Task: estimate the transition-state theory on HSE06-D3(BJ)//r2SCAN+rVV10 result for the reaction H* + H* → H2(g) (recombinative desorption) at two bonded surface atoms (Ga-H and As-H) on −3.0% in-plane-strained GaAs(110) with no spectator adsorbates (periodic surface cell, 1.27 nm²) (remark: r2SCAN+rVV10 missed its lab check on barriers; a higher saddle may lie on the way).
Answer: log₁₀ of the first-order rate constant for barrier crossing at 400 °C, in s⁻¹ 3.1, log₁₀ of the first-order rate constant for barrier crossing at 550 °C, in s⁻¹ 5.0 and log₁₀ of the first-order rate constant for barrier crossing at 700 °C, in s⁻¹ 6.3

Q: What does RPBE on rescaled rev-vdW-DF2 geometries give for subsurface interstitial O in stepped Ir(211) (1.4 O nm⁻², minimum-energy site for 2.15 Å ≤ depth ≤ 4.3 Å) (remark: the same calculation in rev-vdW-DF2 missed its lab check on pure metals)?
A: The ΔE_abs of O vs. gas-phase H₂O − H₂ (negative = exothermic) is 4.83 eV and the ΔE vs. O(ads) is 4.77 eV.